Relaxed structures from a DFT study of a Ga vacancy near the interface of SiO2 on the polar faces of GaN

They can include metastable forms and reference structures, such as a clean host or a free molecule. Learned potentials proposed many of the starting structures, and made any amorphous part.

A periodic cell (Ga78H6N75O73Si33, charge -3), relaxed in HSE06:
265
Lattice="11.4786 0 0 -0.4415 11.4701 0 0.483 -0.349 25.1699" pbc="T T T"
N 8.523 7.267 0.537
N 9.446 4.149 0.688
N 3.269 5.728 0.74
N 0.211 6.505 0.699
Si 4.217 9.339 0.687
N 1.975 0.341 0.823
N 1.083 3.421 0.846
N 6.28 4.93 0.764
N 10.393 1.122 0.88
N 7.242 1.894 0.898
N 4.164 2.643 0.941
N 10.84 9.539 0.861
N 7.766 10.35 0.862
N 5.383 8.149 1.137
Ga 8.068 5.448 1.238
Ga 11.201 4.736 1.34
Ga 5.036 6.303 1.341
Ga 10.317 7.721 1.282
N 2.641 8.845 1.265
N 4.599 10.929 1.31
Ga 9.045 2.395 1.419
Ga 2.856 3.973 1.421
Ga 1.996 7.061 1.377
Ga 7.195 8.553 1.371
Ga 1.18 10.007 1.445
Ga 6.804 0.087 1.46
Ga 3.755 0.825 1.46
Ga 0.661 1.631 1.453
Ga 5.93 3.206 1.484
Ga 9.521 10.831 1.494
N 11.206 4.709 3.314
N 8.13 5.487 3.258
N 5.041 6.2 3.34
N 10.331 7.76 3.283
N 7.321 8.539 3.344
N 6.889 0.149 3.421
N 3.682 0.935 3.424
N 0.642 1.664 3.396
N 9.03 2.427 3.379
N 5.934 3.175 3.427
N 2.83 3.965 3.371
N 1.927 6.96 3.356
N 1.033 10.094 3.396
N 9.48 10.832 3.427
Ga 5.529 7.995 3.84
Ga 2.391 8.783 3.81
Ga 4.626 11.115 3.819
Ga 9.439 4.229 3.947
N 4.188 9.298 3.946
Ga 1.949 0.377 4.034
Ga 10.354 1.155 4.015
Ga 7.27 1.917 4.031
Ga 4.149 2.695 4.025
Ga 1.063 3.459 3.977
Ga 6.377 4.981 3.972
Ga 3.288 5.749 3.983
Ga 0.172 6.493 3.951
Ga 8.588 7.245 3.963
Ga 10.786 9.53 3.999
Ga 7.711 10.307 4.024
N 1.051 3.457 5.935
N 9.431 4.232 5.92
N 6.378 4.981 5.943
N 3.292 5.758 5.935
N 0.169 6.503 5.926
N 8.582 7.256 5.939
N 2.318 8.801 5.942
Ga 4.172 9.312 5.942
N 1.936 0.391 5.984
N 10.345 1.161 5.983
N 7.252 1.931 5.977
N 4.141 2.716 5.984
N 5.56 7.976 5.957
N 10.773 9.554 5.956
N 7.699 10.319 5.981
N 4.626 11.178 5.971
Ga 11.196 4.725 6.536
Ga 1.961 7.034 6.519
Ga 6.813 0.135 6.578
Ga 3.717 0.902 6.556
Ga 0.64 1.677 6.588
Ga 9.007 2.451 6.556
Ga 5.926 3.215 6.57
Ga 2.809 4.002 6.557
Ga 8.114 5.497 6.601
Ga 5.056 6.259 6.587
Ga 10.328 7.78 6.568
Ga 7.256 8.532 6.597
Ga 1.063 10.067 6.585
Ga 9.463 10.824 6.581
N 6.841 0.151 8.546
N 3.688 0.921 8.518
N 8.988 2.454 8.502
N 5.906 3.225 8.532
N 2.776 4.023 8.503
N 11.179 4.723 8.492
N 1.971 7.024 8.46
N 10.316 7.798 8.53
N 9.48 10.828 8.54
N 0.648 1.683 8.571
N 8.09 5.502 8.59
N 5.05 6.246 8.56
N 7.279 8.555 8.57
N 1.049 10.097 8.571
Ga 0.209 6.523 9.023
N 4.19 9.309 8.964
Ga 10.312 1.172 9.067
Ga 7.224 1.947 9.149
Ga 4.101 2.737 9.056
Ga 2.358 8.783 9.129
Ga 4.611 11.159 9.092
Ga 1.97 0.385 9.194
Ga 1.038 3.5 9.153
Ga 9.424 4.218 9.161
Ga 3.276 5.785 9.188
Ga 8.569 7.281 9.223
Ga 5.547 7.994 9.202
Ga 10.788 9.554 9.221
Ga 7.717 10.34 9.193
Ga 6.318 4.981 9.261
N 4.024 2.785 10.942
N 0.25 6.531 10.9
N 10.306 1.19 10.978
N 7.181 1.969 11.102
N 9.401 4.204 11.116
N 3.279 5.795 11.118
N 2.348 8.794 11.105
Ga 4.163 9.345 11.141
N 7.766 10.38 11.143
N 4.578 11.215 11.1
N 0.965 3.504 11.175
N 8.552 7.28 11.215
N 10.809 9.501 11.236
N 1.974 0.419 11.293
N 6.255 4.969 11.29
N 5.554 8.025 11.255
Ga 0.56 1.671 11.501
Ga 11.137 4.871 11.629
Ga 6.813 0.165 11.702
Ga 3.795 1.059 11.7
Ga 8.965 2.411 11.723
Ga 5.764 3.135 11.708
Ga 10.385 7.633 11.658
Ga 9.552 10.889 11.749
Ga 2.781 4.04 11.781
Ga 8.056 5.463 11.789
Ga 1.936 7.025 11.801
Ga 7.282 8.633 11.909
Ga 1.109 10.03 11.898
Ga 4.951 6.312 11.993
O 10.661 6.045 13.111
O 4.894 2.138 13.199
H 2.73 3.954 13.313
H 1.726 6.868 13.313
O 6.615 -0.129 13.448
O 10.729 0.04 13.352
O 8.922 1.961 13.479
O 8.193 5.339 13.592
O 7.406 8.994 13.71
O 1.344 9.694 13.658
O 4.723 6.412 13.839
Si 9.718 0.851 14.334
Si 9.615 5.592 14.272
Si 6.975 10.376 14.435
Si 4.935 2.494 14.785
O 6.014 3.712 14.909
Si 2.288 9.518 14.919
O 3.413 10.705 14.871
O 10.125 4.246 14.984
O 3.088 8.115 15.024
O 8.287 11.197 14.978
Si 3.859 6.702 15.164
O 3.486 2.949 15.342
O 9.594 6.812 15.344
O 2.749 5.507 15.382
O 10.542 1.656 15.492
O 5.406 1.235 15.661
O 0.949 3.473 15.702
O 5.914 10.199 15.673
Si 10.855 3.18 15.938
Si 4.612 11.138 15.873
Si 2.447 4.026 15.951
O 7.282 5.904 16.06
Si 6.72 4.375 16.199
O 1.423 9.673 16.266
Si 8.449 6.98 16.458
O 4.704 6.786 16.597
O 8.081 8.552 16.629
O 7.87 3.377 16.717
O 10.335 9.971 16.712
O 5.576 4.46 17.35
Si 0.298 9.61 17.383
Si 8.883 9.743 17.397
O 4.046 10.991 17.373
O 10.317 3.365 17.478
O 2.573 4.078 17.544
O 7.934 11.029 17.627
Si 5.182 5.937 17.912
O 8.998 6.538 17.911
O 0.239 8.105 18.016
Si 8.787 3.26 18.052
O 0.672 10.741 18.495
O 8.524 1.865 18.8
O 6.503 6.427 18.766
Si 4.739 0.012 18.884
Si 7.871 0.4 18.921
Si 2.613 4.88 18.928
O 9.292 9.329 18.915
O 6.281 0.452 18.998
O 3.952 5.803 18.952
O 8.328 4.403 19.11
O 1.306 5.829 19.092
Si 8.057 6.007 19.121
O 3.863 1.327 19.23
Si 0.783 7.346 19.348
O 2.096 8.198 19.734
O 3.905 10.185 19.779
Si 1.014 -0.133 20.003
O 2.7 3.709 20.024
O 1.463 1.409 20.143
Si 2.919 2.13 20.29
Si 9.265 10.185 20.293
O 7.959 11.129 20.264
O 8.545 6.638 20.509
O 11.099 7.308 20.48
O 10.527 11.171 20.479
Si 2.737 9.408 20.573
O 1.564 10.464 20.934
Si 9.702 7.476 21.298
O 9.259 9.034 21.388
O 3.612 2.058 21.731
O 3.285 8.758 21.927
O 5.515 0.229 21.983
Si 4.753 1.472 22.719
O 9.749 7.06 22.853
O 1.088 7.479 23.054
Si 2.487 8.254 23.264
Ga 5.474 10.573 23.311
O 4.956 4.997 23.448
O 10.475 2.25 23.526
O 5.677 2.484 23.506
O 10.79 4.827 23.523
O 1.272 0.524 23.579
O 7.39 6.065 23.581
O 8.295 3.579 23.654
O 2.258 4.818 23.683
O 7.932 8.576 23.835
O 9.727 10.572 23.772
O 7.118 11.065 23.818
O 3.917 0.547 23.855
Ga 6.637 4.37 23.905
Ga 0.745 5.864 23.878
Si 9.845 3.632 24.02
O 3.427 7.136 23.967
Si 8.523 7.061 23.95
O 2.08 9.676 23.997
Ga 11.019 0.674 24.095
Si 3.641 5.518 24.124
Si 2.518 -0.184 24.245
O 4.764 9.255 24.217
Si 8.295 10.079 24.272
H 7.679 1.568 25.045
H 1.61 3.1 24.994
H 11.317 9.265 25.013
H 4.784 2.321 25.088

A periodic cell (Ga78H6N75O73Si33, charge +4, net moment 1 μB), relaxed in HSE06:
265
Lattice="11.4786 0 0 -0.4415 11.4701 0 0.483 -0.349 25.1699" pbc="T T T"
N 5.706 7.918 0.325
N 8.607 7.221 0.516
N 9.423 4.15 0.648
N 6.317 4.912 0.623
N 3.297 5.818 0.668
N 0.15 6.505 0.657
N 1.093 3.532 0.79
N 7.784 10.419 0.822
N 1.995 0.559 0.858
N 10.428 1.2 0.874
N 7.204 1.845 0.869
N 4.197 2.735 0.899
N 10.865 9.598 0.864
Ga 11.154 4.75 1.329
Ga 8.115 5.445 1.254
Ga 5.085 6.271 1.276
Ga 10.363 7.777 1.32
Ga 7.324 8.594 1.275
N 4.496 10.85 1.324
Ga 9.035 2.403 1.408
Ga 2.856 4.033 1.374
Ga 1.843 6.882 1.386
Ga 3.711 1.006 1.504
Ga 0.632 1.798 1.5
Ga 5.961 3.212 1.483
Ga 1.028 10.334 1.489
Ga 9.538 10.93 1.509
Ga 6.837 0.067 1.553
N 3.785 10.036 1.981
N 8.135 5.552 3.212
N 5.069 6.368 3.211
N 7.279 8.616 3.219
N 4.147 9.51 3.183
N 9.037 2.492 3.347
N 2.85 4.076 3.305
N 11.221 4.792 3.281
N 1.961 7.137 3.252
N 10.332 7.844 3.267
N 3.755 1.014 3.42
N 0.667 1.756 3.406
N 5.954 3.276 3.383
N 1.087 10.169 3.36
N 9.497 10.907 3.415
N 6.87 0.213 3.451
Ga 3.316 5.849 3.948
Ga 8.582 7.312 3.947
Ga 5.568 8.098 3.924
Ga 4.171 2.818 4.042
Ga 1.079 3.557 4.006
Ga 9.454 4.29 3.967
Ga 6.398 5.075 3.97
Ga 0.16 6.571 3.962
Ga 2.385 8.891 3.987
Ga 10.791 9.605 4.023
Ga 7.741 10.377 4.044
Ga 1.978 0.494 4.072
Ga 10.368 1.239 4.054
Ga 7.299 2.018 4.057
Ga 4.678 11.3 4.125
N 1.07 3.534 5.923
N 9.438 4.303 5.902
N 6.371 5.081 5.898
N 3.304 5.846 5.867
N 0.194 6.587 5.887
N 8.565 7.337 5.888
N 5.49 8.134 5.851
N 2.426 8.897 5.897
N 10.813 9.622 5.938
N 1.959 0.459 5.976
N 10.357 1.23 5.979
N 7.25 2 5.966
N 4.157 2.784 5.959
N 7.715 10.382 5.961
N 4.617 11.173 5.999
Ga 1.972 7.1 6.543
Ga 6.854 0.209 6.635
Ga 3.713 0.992 6.619
Ga 0.649 1.753 6.63
Ga 9.019 2.518 6.597
Ga 5.937 3.301 6.603
Ga 2.821 4.078 6.576
Ga 11.208 4.795 6.563
Ga 8.122 5.567 6.621
Ga 5.057 6.344 6.589
Ga 10.328 7.849 6.582
Ga 7.26 8.607 6.615
Ga 4.183 9.373 6.62
Ga 1.082 10.146 6.633
Ga 9.49 10.893 6.617
N 3.707 0.971 8.531
N 8.994 2.496 8.511
N 5.917 3.291 8.525
N 2.793 4.083 8.489
N 11.19 4.782 8.484
N 5.057 6.337 8.528
N 1.98 7.104 8.45
N 10.315 7.849 8.506
N 9.495 10.876 8.541
N 6.835 0.196 8.552
N 0.666 1.735 8.573
N 8.095 5.553 8.57
N 7.254 8.603 8.553
N 4.191 9.365 8.554
N 1.081 10.142 8.575
Ga 10.328 1.222 9.117
Ga 4.117 2.799 9.094
Ga 0.209 6.581 9.057
Ga 7.226 2 9.192
Ga 1.05 3.558 9.187
Ga 9.432 4.265 9.191
Ga 3.284 5.842 9.2
Ga 8.569 7.328 9.244
Ga 2.402 8.848 9.192
Ga 7.73 10.387 9.224
Ga 4.61 11.187 9.153
Ga 1.982 0.439 9.255
Ga 6.321 5.048 9.287
Ga 5.518 8.079 9.26
Ga 10.801 9.591 9.252
N 0.257 6.572 10.921
N 10.332 1.216 11.014
N 4.04 2.817 10.959
N 7.175 1.988 11.124
N 9.409 4.221 11.12
N 3.288 5.835 11.101
N 2.436 8.856 11.124
N 7.774 10.404 11.147
N 4.576 11.207 11.089
N 0.983 3.546 11.176
N 8.556 7.303 11.208
N 10.827 9.517 11.228
N 1.989 0.448 11.317
N 6.254 5.01 11.287
N 5.524 8.096 11.259
Ga 0.582 1.717 11.54
Ga 4.191 9.412 11.536
Ga 5.77 3.162 11.749
Ga 11.145 4.9 11.671
Ga 10.387 7.649 11.718
Ga 6.834 0.19 11.762
Ga 3.814 1.099 11.762
Ga 8.971 2.43 11.77
Ga 2.796 4.081 11.801
Ga 8.065 5.483 11.814
Ga 1.95 7.051 11.821
Ga 9.559 10.901 11.777
Ga 7.308 8.654 11.931
Ga 1.103 10.056 11.939
Ga 4.941 6.324 12.031
O 10.646 6.017 13.146
O 4.886 2.012 13.19
H 2.799 3.998 13.325
H 1.749 6.874 13.324
O 10.659 -0.055 13.406
O 6.022 11.085 13.409
O 8.812 1.831 13.465
O 8.189 5.279 13.591
O 1.336 9.549 13.645
O 7.43 8.898 13.729
O 4.671 6.433 13.847
Si 9.598 5.517 14.314
Si 9.63 0.762 14.368
Si 6.909 10.249 14.465
Si 4.878 2.327 14.81
O 3.354 10.533 14.926
O 5.981 3.519 14.953
O 10.069 4.156 15.031
Si 2.2 9.379 14.975
O 8.16 11.145 15.015
Si 3.813 6.587 15.216
O 2.961 7.965 15.161
O 3.401 2.78 15.275
O 2.748 5.347 15.377
O 9.559 6.719 15.399
O 10.465 1.566 15.501
O 5.318 1.059 15.691
O 5.862 10.043 15.704
O 0.885 3.374 15.76
Si 2.411 3.873 15.949
Si 4.549 10.961 15.929
Si 10.792 3.071 15.987
O 7.319 5.628 16.129
Si 6.691 4.125 16.275
O 1.268 9.629 16.263
Si 8.417 6.771 16.524
O 4.698 6.619 16.626
O 7.973 8.328 16.731
O 7.77 3.058 16.832
O 10.193 9.828 16.863
O 5.537 4.271 17.403
Si 0.208 9.527 17.431
O 10.237 3.164 17.539
O 2.622 3.887 17.537
Si 8.752 9.507 17.509
O 4.021 10.779 17.455
O 7.794 10.778 17.825
Si 5.161 5.758 17.938
O 8.998 6.335 17.976
Si 8.727 3.002 18.14
O 0.239 8.041 18.106
O 0.585 10.654 18.56
O 6.486 6.233 18.815
Si 4.608 -0.143 18.946
Si 2.599 4.717 18.896
O 8.479 1.615 18.986
O 3.94 5.627 18.997
O 1.302 5.69 18.998
O 9.132 9.069 19.044
Si 7.731 0.199 19.057
Si 8.027 5.776 19.14
O 6.156 0.273 19.189
O 3.718 1.173 19.228
O 8.274 4.173 19.181
Si 0.818 7.183 19.338
O 2.114 7.991 19.885
O 2.567 3.569 20.034
O 3.771 10.12 19.989
Si 0.868 -0.272 20.067
O 1.382 1.235 20.331
Si 2.822 2.008 20.293
Si 9.181 9.93 20.388
O 11.156 7.064 20.515
O 7.705 10.764 20.524
O 10.335 11.045 20.498
O 8.53 6.408 20.56
Si 2.593 9.275 20.699
O 1.328 10.238 21.034
Si 9.743 7.219 21.238
O 9.322 8.781 21.494
O 3.644 2.008 21.703
O 5.77 0.449 21.958
O 3.078 8.723 22.171
Ga 6.405 10.526 22.181
Si 4.837 1.535 22.651
O 9.862 6.696 22.829
O 5.907 8.81 22.771
O 0.801 7.749 23.341
O 5.64 2.806 23.367
O 4.905 6.339 23.415
O 8.533 4.212 23.462
O 11.226 4.457 23.549
O 2.383 5.334 23.453
O 7.301 6.44 23.529
Si 2.182 8.526 23.48
O 1.361 0.912 23.636
O 9.982 2.096 23.604
O 7.413 11.06 23.589
Si 6.038 7.505 23.655
Ga 0.671 5.969 23.791
O 4.034 0.729 23.887
Ga 6.819 4.095 23.893
Si 8.775 7.053 23.949
O 8.359 8.598 23.882
O 10.029 10.566 23.877
Si 9.937 3.638 23.994
Ga 11.088 0.788 24.071
Si 3.531 6.086 24.205
O 2.033 9.968 24.205
Si 8.537 10.152 24.237
Si 2.583 0.129 24.262
O 3.032 7.64 24.658
H 1.563 3.139 24.938
H 7.692 1.406 25.019
H 11.311 9.354 25.016
H 4.748 2.367 25.05
